First-principles data

Q: What does r²SCAN give for hexagonal Hf3 Sn1 (space group P6_3/mmc)?
A: The lowest optical phonon frequency at Γ (imaginary shown as negative) is 45.56 cm-1.

Task: estimate the r²SCAN result for cubic Cl3 P1 Sr3 (space group Pm-3m).
Answer: lowest optical phonon frequency at Γ (imaginary shown as negative) 67.18 cm-1, mean phonon thermal conductivity κph at a temperature of 300 K 3.466 W m⁻¹ K⁻¹ and orientation-averaged phonon thermal conductivity at room temperature for isotopically pure material 3.487 W m⁻¹ K⁻¹

Q: What does r²SCAN give for Mg5SSe4 (space group Immm) (+2.4% uniaxial strain along [010])?
A: The lowest optical phonon frequency at Γ (imaginary shown as negative) is 66.57 cm-1.

Q: What does r²SCAN give for orthorhombic Ni5 V1 (space group Cmmm)?
A: The lowest optical phonon frequency at Γ (imaginary shown as negative) is 181.3 cm-1.

Task: estimate the PBEsol result for rhombohedral Be1 Se1 Te1 Zn1 (space group R3m).
Answer: lowest optical phonon frequency at Γ (imaginary shown as negative) 60.66 cm-1

Task: estimate the PBEsol result for AgScMnCl6 (space group P312).
Answer: lowest optical phonon frequency at Γ (imaginary shown as negative) 42.08 cm-1

Q: What does PET-OMAD-S (machine-learned potential) give for monoclinic Al1 B1 Cd4 Ir4 (space group C2/m)?
A: The lowest optical phonon frequency at Γ (imaginary shown as negative) is 51.89 cm-1.

Task: estimate the PBEsol result for trigonal Hf1 Ta2 W3 (space group P-3m1).
Answer: lowest optical phonon frequency at Γ (imaginary shown as negative) 109.9 cm-1, e-ph resistivity at room temperature (I ∥ ab) 15.47 μΩ cm, phonon-limited electrical resistivity ρc at room temperature 17.85 μΩ cm, electron-phonon coupling parameter 0.628 and electron mean free path at room temperature 5.037 nm

Task: estimate the PBEsol result for WRuNi2 (space group I-4m2).
Answer: lowest optical phonon frequency at Γ (imaginary shown as negative) 150.6 cm-1, e-ph resistivity at room temperature (I ∥ ab) 22.87 μΩ cm, phonon-limited electrical resistivity ρc at room temperature 16.69 μΩ cm, electron-phonon coupling parameter 0.325 and electron mean free path at room temperature 5.735 nm

Q: What does r²SCAN give for monoclinic Cu2 Ge1 Hg1 S2 Te2 (space group C2) (under biaxial strain of -2% in the (010) plane)?
A: The lowest optical phonon frequency at Γ (imaginary shown as negative) is 36.60 cm-1.

Task: estimate the r²SCAN result for tetragonal Ga1 S2 Tl1 (space group I4/mcm).
Answer: lowest optical phonon frequency at Γ (imaginary shown as negative) -60.65 cm-1

Task: estimate the PBEsol result for trigonal Ga2 In2 P1 Sb3 (space group P3m1) (using the In2Ga2AsSb3 cell parameters).
Answer: lowest optical phonon frequency at Γ (imaginary shown as negative) 28.50 cm-1

Q: What does PBEsol give for Ba2As (space group I4/mmm) (+3% biaxial strain in the (100) plane)?
A: The lowest optical phonon frequency at Γ (imaginary shown as negative) is -31.73 cm-1.

Q: What does LDA give for rhombohedral Se2 V1 (space group R3m)?
A: The lowest optical phonon frequency at Γ (imaginary shown as negative) is 132.7 cm-1.

Q: What does HSE12s give for monoclinic Nb2 O8 Si1 Sr1 (space group C2/m)?
A: The lowest optical phonon frequency at Γ (imaginary shown as negative) is 69.68 cm-1.

Task: estimate the r²SCAN result for rhombohedral C2 Ge5 Sn1 (space group R3m).
Answer: lowest optical phonon frequency at Γ (imaginary shown as negative) 53.21 cm-1

Task: estimate the HSE06 result for tetragonal Hf1 Rh4 Si1 Zn2 (space group P4/mmm).
Answer: lowest optical phonon frequency at Γ (imaginary shown as negative) 101.7 cm-1

Task: estimate the r²SCAN result for trigonal F6 Mg1 Sn1 (space group P312).
Answer: lowest optical phonon frequency at Γ (imaginary shown as negative) 132.1 cm-1, ⟨ε∞⟩ 2.109, n_avg (long-wavelength limit, mean over directions) 1.452 and optical anisotropy Δn (ne − no) 0.008

Q: What does PBEsol give for Sr2Ca2SbBiO (space group I4mm) (-2% uniaxial strain along [001])?
A: The lowest optical phonon frequency at Γ (imaginary shown as negative) is 64.13 cm-1.

Task: estimate the HSE06 result for monoclinic Ag2 Ba2 S2 Se1 (space group C2/m) (under biaxial strain of +1.5% in the (001) plane).
Answer: lowest optical phonon frequency at Γ (imaginary shown as negative) 40.33 cm-1

Q: What does HSE06 give for hexagonal Al1 H1 P1 Rb1 (space group P6_3mc) (under biaxial strain of -3% in the (0001) plane)?
A: The lowest optical phonon frequency at Γ (imaginary shown as negative) is 62.18 cm-1.

Task: estimate the r²SCAN result for tetragonal Cu1 Pt1 W1 (space group P4/nmm) (under biaxial strain of -1% in the (110) plane).
Answer: lowest optical phonon frequency at Γ (imaginary shown as negative) 50.90 cm-1

Task: estimate the PBEsol result for L12 TiPt3.
Answer: lowest optical phonon frequency at Γ (imaginary shown as negative) 105.2 cm-1

Q: What does rVV10 give for rhombohedral S5 Se1 Sn3 (space group R3)?
A: The lowest optical phonon frequency at Γ (imaginary shown as negative) is 64.45 cm-1.